We ran r²SCAN on a neutral Na vacancy defect (VNa) in NiNa2KO2 (I4/mmm, no. 139) (supercell size: 30 atoms) and found that its net spin magnetic moment per cell is 6 μ_B and its maximum atom-resolved spin moment is 1.008 μ_B.
We ran MS0 on Mg replacing Sn (MgSn) in cubic barium metastannate (1 out of 8) and found that its net spin magnetic moment per cell is 2 μ_B and its maximum atom-resolved spin moment is 0.170 μ_B.
We ran r2SCAN+D3(BJ)-ATM on Si replacing Cd (SiCd) in Sr2PbO4-type dicadmium stannate (1 out of 8) (remark: doubtful: the moment doesn't fit the electron count, so bands are partly filled on this k-mesh) and found that its net spin magnetic moment per cell is 0.875 μ_B and its maximum atom-resolved spin moment is 0.136 μ_B.
We ran mBEEF on Sb substituting for Se (site 1 of 5) in Mg2Cd4SSe5 (Pm) (1 in 10) and found that its net spin magnetic moment per cell is 0.998 μ_B and its maximum atom-resolved spin moment is 0.263 μ_B.
We ran GGA-PBEsol on N replacing O (NO) (site 4 of 4) in Sn3HfO8 (P2, no. 3) (1 out of 16) and found that its net spin magnetic moment per cell is 1 μ_B and its maximum atom-resolved spin moment is 0.699 μ_B.
We ran r²SCAN on Si replacing N (SiN) (site 3 of 3) in TaLaCa2N4 (Pmn21, no. 31) (1 out of 16) and found that its net spin magnetic moment per cell is 1 μ_B and its maximum atom-resolved spin moment is 0.288 μ_B.
When Cu replacing Mg (CuMg) (site 3 of 3) in Zn2Cd2Mg3O7 (Cm, no. 8) (1 out of 9) is calculated with TASK, the net spin magnetic moment per cell is 1.002 μ_B and the maximum atom-resolved spin moment is 0.661 μ_B.
When Y replacing Sr (Y(Sr)) in V2SrO5 (P21/m, no. 11) (1 out of 4) is calculated with r2SCAN0 (remark: doubtful), the net spin magnetic moment per cell is 0.000 μ_B and the maximum atom-resolved spin moment is 1.267 μ_B.
We ran mBEEF on neutral Cu at an interstitial site (Cu(i)) in Al6GaYN8 (P-42m, no. 111) (supercell size: 32 atoms) (remark: doubtful) and found that its net spin magnetic moment per cell is 0.406 μ_B and its maximum atom-resolved spin moment is 0.045 μ_B.
When Ru replacing Ge (RuGe) in magnesium metagermanate ilmenite (doped with 25% ruthenium) is calculated with rSCAN, the net spin magnetic moment per cell is 2 μ_B and the maximum atom-resolved spin moment is 1.548 μ_B.
We ran r²SCAN on Mn substituting for V in α-V2O5 (Pmmn) (6.25% Mn) and found that its net spin magnetic moment per cell is 2 μ_B and its maximum atom-resolved spin moment is 1.611 μ_B.
We ran MS1 on Au replacing Sc (AuSc) in perovskite yttrium orthoscandate (1 out of 8) and found that its net spin magnetic moment per cell is 2 μ_B and its maximum atom-resolved spin moment is 0.850 μ_B.
We ran DFT-LDA on Fe replacing In (FeIn) in diindium trisulfide (R-3c, no. 167) (1 out of 16) and found that its net spin magnetic moment per cell is 5 μ_B and its maximum atom-resolved spin moment is 3.738 μ_B.
When a neutral Sn antisite on the Na site (SnNa) (site 2 of 2) in SnCdNa2Cl6 (R3, no. 146) (supercell size: 30 atoms) is calculated with GGA-PBEsol (remark: doubtful), the net spin magnetic moment per cell is 0.122 μ_B and the maximum atom-resolved spin moment is 0.031 μ_B.
We ran HLE16 on Mn2Mg25Se27 (I-4m2, no. 119) (intermediate pair configuration) and found that its net spin magnetic moment per cell is 10 μ_B and its maximum atom-resolved spin moment is 4.576 μ_B.
We ran PBEsol+SOC on Fe substituting for Ga (site 1 of 3) in InGa2As3 (Pmm2) (1 in 8) (remark: doubtful: the moment doesn't fit the electron count, so bands are partly filled on this k-mesh) and found that its net spin magnetic moment per cell is 4.157 μ_B, its maximum atom-resolved spin moment is 3.172 μ_B and its maximum on-site orbital magnetic moment (absolute value) is 0.113 μ_B.
We ran r2SCAN+D3(BJ)-ATM on Rh replacing Ga (RhGa) (site 1 of 2) in epsilon-gallium monoselenide (1 out of 16) (remark: doubtful) and found that its net spin magnetic moment per cell is 0.222 μ_B and its maximum atom-resolved spin moment is 0.150 μ_B.
We ran r²SCAN on a neutral Bi antisite on the Au site (BiAu) (site 2 of 2) in BiAuO2 (C2/m, no. 12) (supercell size: 32 atoms) and found that its net spin magnetic moment per cell is 1.999 μ_B.
We ran GGA-PBEsol on In substituting for Fe in LiLa2FeO6 (R-3) (1 in 4) (remark: not the ground state) and found that its net spin magnetic moment per cell is 7 μ_B and its maximum atom-resolved spin moment is 2.210 μ_B.
When a neutral O interstitial in Fr2Na3Br5 (C2/m) (30-atom cell) is calculated with GGA-PBEsol, the net spin magnetic moment per cell is 2 μ_B and the maximum atom-resolved spin moment is 1.332 μ_B.
We ran GGA-PBEsol on Gd replacing Y (GdY) in RhYSr3O6 (R-3c, no. 167) (1 out of 4) and found that its net spin magnetic moment per cell is 7 μ_B and its maximum atom-resolved spin moment is 6.831 μ_B.
We ran r2SCAN+D3(BJ) on In replacing Sn (InSn) (next to 4 S and 2 Se) in SnHfS2Se2 (C2/m, no. 12) (1 out of 4) (remark: doubtful: the moment doesn't fit the electron count, so bands are partly filled on this k-mesh) and found that its net spin magnetic moment per cell is 0.805 μ_B and its maximum atom-resolved spin moment is 0.190 μ_B.
We ran TM on a neutral P-on-Al antisite (site 1 of 6) in Al3NP2 (P3m1) (48-atom cell) (remark: doubtful) and found that its net spin magnetic moment per cell is 0.125 μ_B and its maximum atom-resolved spin moment is 0.026 μ_B.
When Ta replacing Al (TaAl) in chalcopyrite silver aluminium diselenide (I-42d, no. 122) (1 out of 8) is calculated with r2SCAN+D3(BJ)-ATM, the net spin magnetic moment per cell is 2 μ_B and the maximum atom-resolved spin moment is 1.170 μ_B.
We ran rSCAN on Cr substituting for Ti in TiS3 (P21/m) (1 in 8) and found that its net spin magnetic moment per cell is 2 μ_B and its maximum atom-resolved spin moment is 2.487 μ_B.
When Zr replacing Li (ZrLi) (site 2 of 2) in hexagonal dilithium peroxide (1 out of 16) is calculated with r²SCAN, the net spin magnetic moment per cell is 3 μ_B and the maximum atom-resolved spin moment is 0.408 μ_B.
When Tl replacing Sn (TlSn) in rubidium trichlorostannate (R-3, no. 148) (doped with 25% thallium) is calculated with r²SCAN, the net spin magnetic moment per cell is 1 μ_B and the maximum atom-resolved spin moment is 0.299 μ_B.
When a neutral Fe vacancy defect (VFe) in NiPd2CoFe4 (P4/mmm, no. 123) (supercell size: 32 atoms) is calculated with HSE, the net spin magnetic moment per cell is 60.33 μ_B and the maximum atom-resolved spin moment is 3.448 μ_B.
We ran DFT-LDA on Ti replacing Cu (TiCu) in chalcopyrite copper gallium ditelluride (I-42d, no. 122) (1 out of 8) (remark: doubtful: the moment doesn't fit the electron count, so bands are partly filled on this k-mesh) and found that its net spin magnetic moment per cell is 2.184 μ_B and its maximum atom-resolved spin moment is 1.805 μ_B.
When a neutral Cl vacancy defect (VCl) in cubic rubidium magnesium trichloride (supercell size: 40 atoms) is calculated with r²SCAN, the net spin magnetic moment per cell is 1 μ_B and the maximum atom-resolved spin moment is 0.063 μ_B.
When Si substituting for As (7-fold site) in CaAs2 (Pnma) (1 in 16) is calculated with r2SCAN+rVV10 (remark: doubtful), the net spin magnetic moment per cell is 0.481 μ_B and the maximum atom-resolved spin moment is 0.078 μ_B.
We ran GGA-PBEsol on Fe replacing Ru (FeRu) in RuNaF6 (R-3, no. 148) (1 out of 4) (remark: doubtful) and found that its net spin magnetic moment per cell is 12 μ_B and its maximum atom-resolved spin moment is 2.178 μ_B.